First-principles data

formula  space group  system  method  remark  result
monoclinic Cu2SSeTeZr  C2/m  -  HSE06 + spin-orbit coupling  -  undoped Seebeck coefficient with scattering by density of states (600 K) 495 μV/K; undoped Seebeck coefficient with scattering by density of states (900 K) 364 μV/K
AuScSnS3  Pnma  -  r2SCAN meta-GGA  -  strongest infrared line 230 cm-1; strongest infrared line's intensity 782 km/mol; total infrared intensity 3780 km/mol; highest polar longitudinal frequency 376 cm-1
triclinic BBaF6In  P1  -  r2SCAN+rVV10  -  mean on site force constant (Ba) 101 N/m; mean on site force constant (In) 67 N/m; mean on site force constant (B) 589 N/m; mean on site force constant (F) 166 N/m
triclinic BaCa3N12O6Si10  P1  -  r2SCAN meta-GGA  -  largest harvesting figure 65.4 GPa
EuGe2-type strontium digermanide  -  -  r2SCAN meta-GGA  -  plasma energy (a) 1.8 eV; plasma energy (c) 1.0 eV
orthorhombic F3KOV  Pnma  -  r2SCAN+U  -  isochoric specific heat at 298 K 0.756 J/(g K)
trigonal silver hexafluorotitanate (Ag2TiF6)  P-31m  n-type conduction  r2SCAN + spin-orbit coupling  The electrons are so heavy that they may hop rather than move in bands, which the calculation assumes  Seebeck coefficient at 900 K (doping 1e+18 per cm³) -897 μV/K; Seebeck coefficient at 900 K (doping 1e+19 per cm³) -699 μV/K; Seebeck coefficient at 900 K (doping 1e+20 per cm³) -501 μV/K; Seebeck coefficient at 900 K (doping 1e+21 per cm³) -301 μV/K
monoclinic Ba6PtS5  C2/m  T/K = 600  r2SCAN+rVV10  -  lattice thermal conductivity 1.7 W/(m K); isotopically pure lattice thermal conductivity 1.7 W/(m K); lattice thermal conductivity in 100 nm grains 1.2 W/(m K); lattice thermal diffusivity 1.4 mm²/s; isochoric heat capacity 1.26 MJ/(m³ K); heat capacity weighted anharmonic linewidth percent of frequency 4.7
trigonal neodymium dioxymonocyanamide (Nd2O2(CN2))  P-3m1  free holes  HSE06 hybrid DFT  -  Seebeck coefficient at 600 K (doping 1e+18 per cm³) 803 μV/K; Seebeck coefficient at 600 K (doping 1e+19 per cm³) 605 μV/K; Seebeck coefficient at 600 K (doping 1e+20 per cm³) 407 μV/K; Seebeck coefficient at 600 K (doping 1e+21 per cm³) 213 μV/K
orthorhombic Be2K2O11Si3Zn2  Imma  -  r2SCAN meta-GGA  -  rms displacement at 298 K (O, a) 0.093 Å; rms displacement at 298 K (O, b) 0.099 Å; rms displacement at 298 K (O, c) 0.102 Å
cubic C4TaTi3  Pm-3m  -  PBEsol + spin-orbit coupling  -  phonon-limited resistivity at 300 K 14 μΩ cm
monoclinic O6Pb2SbY  C2/c  T/K = 300  r2SCAN meta-GGA  -  median free path (heat carriers) 11 nm; median speed (heat carriers) 2.1 km/s; median lifetime (heat carriers) 6.5 ps
orthorhombic barium tetratitanate (BaTi4O9)  Pmmn  T/K = 300  r2SCAN meta-GGA  -  median free path (heat carriers) 2.2 nm; median speed (heat carriers) 2.6 km/s; median lifetime (heat carriers) 0.83 ps
orthorhombic PSbSr2Zn  Cmc21  T/K = 300  r2SCAN+rVV10  -  lattice thermal conductivity within one 100 nm grain (a) 2.6 W/(m K); lattice thermal conductivity within one 100 nm grain (b) 0.95 W/(m K); lattice thermal conductivity within one 100 nm grain (c) 1.3 W/(m K)
monoclinic Ba2Cu2S5Th  C2/m  -  r2SCAN meta-GGA  -  nearest neighbours (Cu–S) 2.31 Å; nearest neighbours (Th–S) 2.76 Å; nearest neighbours (Ba–S) 3.09 Å
monoclinic CoO4V  C2/m  T/K = 600  r2SCAN+U  -  lattice thermal conductivity 9.9 W/(m K); isotopically pure lattice thermal conductivity 9.9 W/(m K); lattice thermal conductivity in 100 nm grains 7.0 W/(m K); lattice thermal diffusivity 2.9 mm²/s; isochoric heat capacity 3.48 MJ/(m³ K); heat capacity weighted anharmonic linewidth percent of frequency 2.3
monoclinic AuCuS2Se2  P21/m  -  r2SCAN meta-GGA  -  rms displacement along one axis at 298 K (Cu) 0.121 Å; rms displacement along one axis at 298 K (Au) 0.092 Å; rms displacement along one axis at 298 K (Se) 0.103 Å; rms displacement along one axis at 298 K (S) 0.103 Å
tetragonal FeMnSe2  P-4m2  T/K = 300  r2SCAN+rVV10  -  lattice thermal conductivity 8.0 W/(m K); isotopically pure lattice thermal conductivity 8.1 W/(m K); lattice thermal conductivity in 100 nm grains 4.8 W/(m K); lattice thermal diffusivity 4.5 mm²/s; isochoric heat capacity 1.77 MJ/(m³ K); heat capacity weighted anharmonic linewidth percent of frequency 1.0
tetragonal palladium(II) selenide (PdSe)  P42/m  -  r2SCAN + spin-orbit coupling  The undoped crystal's own electrons and holes change the coefficient by 10 μV/K or more up to 10²⁰ per cm³ at 300 K, up to 10²¹ at 600 K and up to 10²¹ at 900 K, and the second set's often at heavier doping and lower temperature too. Those values, of which some even have their sign reversed, hang on the overlap, and on giving electrons and holes the same relaxation time. r2SCAN can close a real gap. HSE06 gives these bands a gap of 0.29 eV  undoped conductivity over relaxation time (300 K) 5.4 ×10¹⁸ per Ω m s; undoped conductivity over relaxation time (600 K) 8.3 ×10¹⁸ per Ω m s; undoped conductivity over relaxation time (900 K) 12 ×10¹⁸ per Ω m s
hexagonal BeInLa3S7  P63  -  r2SCAN meta-GGA  -  highest phonon frequency 498 cm-1; highest longitudinal phonon frequency at gamma 495 cm-1; mean phonon frequency 201 cm-1; Debye temperature of the mean phonon frequency 386 K; widest phonon gap 140 cm-1; zero point energy 37.4 meV/atom
BiSbS3  Pnma  -  r2SCAN+rVV10 and r2SCAN  -  strongest Raman line 261 cm-1; strongest Raman line percent of area 36; strongest Raman line efficiency 21000 ×10⁻⁹ per cm per sr; total Raman efficiency 60000 ×10⁻⁹ per cm per sr; mean electronic permittivity 11.59
monoclinic zinc germanium nitride (ZnGeN2)  P21/c  free holes  HSE06 + spin-orbit coupling  -  Seebeck coefficient at 900 K (doping 1e+18 per cm³) 763 μV/K; Seebeck coefficient at 900 K (doping 1e+19 per cm³) 565 μV/K; Seebeck coefficient at 900 K (doping 1e+20 per cm³) 368 μV/K; Seebeck coefficient at 900 K (doping 1e+21 per cm³) 182 μV/K
orthorhombic AuY2  Pnma  -  r2SCAN meta-GGA  -  phonon-limited resistivity at 300 K 95 μΩ cm
orthorhombic arsenic (As)  Cmce  -  r2SCAN+rVV10  -  mean on site force constant (As) 144 N/m
AgP3Se6  C2  -  r2SCAN+rVV10  -  energy above hull 13 meV/atom; cohesive energy 3.08 eV/atom; density 4.69 g/cm³
Mn-cordierite (Al4Mn2O18Si5)  -  -  r2SCAN+U  -  mean on site force constant (Mn) 145 N/m; mean on site force constant (Al) 471 N/m; mean on site force constant (Si) 768 N/m; mean on site force constant (O) 358 N/m
orthorhombic BaSn  Cmcm  -  r2SCAN meta-GGA  -  percent change of axes for 1 percent of volume (a) 0.28; percent change of axes for 1 percent of volume (b) 0.38; percent change of axes for 1 percent of volume (c) 0.35
rhombohedral MgNiO6Ti2  R3  T/K = 600  r2SCAN+U  -  frequency below which heat is carried in 100 nm grains (50%) 104 cm-1; frequency below which heat is carried in 100 nm grains (90%) 272 cm-1
Ni4Nb2O9  Pbcn  -  r2SCAN+U and HSE06  -  static permittivity 15
Sc2(HPO3)3  P63/m  -  r2SCAN meta-GGA  -  electron Frohlich coupling 4.54; electron polaron binding 377 meV; mean longitudinal polar phonon 78 meV
triclinic Bi2Rh  -  free holes  r2SCAN + spin-orbit coupling  The undoped crystal's own electrons and holes change the coefficient by 10 μV/K or more up to 10²¹ per cm³ at 300 K, up to 10²¹ at 600 K and up to 10²¹ at 900 K, and the second set's often at heavier doping and lower temperature too. Those values hang on the overlap, and on giving electrons and holes the same relaxation time. HSE06 gives these bands no gap  Seebeck coefficient at 600 K (doping 1e+18 per cm³) 4 μV/K; Seebeck coefficient at 600 K (doping 1e+19 per cm³) 5 μV/K; Seebeck coefficient at 600 K (doping 1e+20 per cm³) 8 μV/K; Seebeck coefficient at 600 K (doping 1e+21 per cm³) 31 μV/K
orthorhombic chromium(III) oxychloride (CrOCl)  Pmmn  T/K = 300  r2SCAN+U+rVV10  -  cubic forces at classical thermal displacements percent of harmonic 14; four phonon percent of heat carrying phonons scattering 12; tunnelling percent of conductivity 0.00